Si(100)-(2×1), with one H on each dimer atom, etch step (*Si)2(*SiH)SiF + HF(g) + H2O(g) → (*Si)2SiF2 + *SiH2 + H2O(g) (HF breaking the Si-Si dimer bond, with H2O as the proton's relay; biaxially strained by -2%), 1.14 nm² cell / transition-state theory on rev-vdW-DF2//r2SCAN+rVV10 (remark: r2SCAN+rVV10 missed its lab check on barriers) / log10 of the rate constant of crossing the barrier in s⁻¹ (from the adsorbed state, 25 °C): -6.2 / log10 of the rate constant of crossing the barrier in s⁻¹ (from the adsorbed state, 250 °C): 1.1 / log10 of the rate constant of crossing the barrier in s⁻¹ (from the adsorbed state, 600 °C): 5.0
(101) surface of α-cristobalite SiO2 with 4.9 Q³ silanols per nm², reaction O-H* + SiMe3(NHSiMe3) → O-SiMe2(NHSiMe3)* + CH4 (first ligand exchange), A_cell = 1.63 nm² / transition-state theory on r2SCAN+rVV10 (remark: this method missed its lab check on barriers) / log10 of the rate constant of crossing the barrier in s⁻¹ (from the adsorbed state, 100 °C): -11.6 / log10 of the rate constant of crossing the barrier in s⁻¹ (from the adsorbed state, 200 °C): -6.6 / log10 of the rate constant of crossing the barrier in s⁻¹ (from the adsorbed state, 300 °C): -3.4 / log10 of the rate constant of crossing the barrier in s⁻¹ (from the adsorbed state, 400 °C): -1.1
otherwise H-covered Si(110), reaction SiH3CH3(g) → SiH2CH3* + H* (dissociative adsorption) at two bonded surface atoms (bare Ge and bare Ge), 1.25 nm² cell / transition-state theory on r2SCAN+rVV10 (remark: this method missed its lab check on barriers) / log10 of the rate constant of crossing the barrier in s⁻¹ (from the adsorbed state, 800 °C): 8.8 / log10 of the rate constant of crossing the barrier in s⁻¹ (from the adsorbed state, 1000 °C): 9.3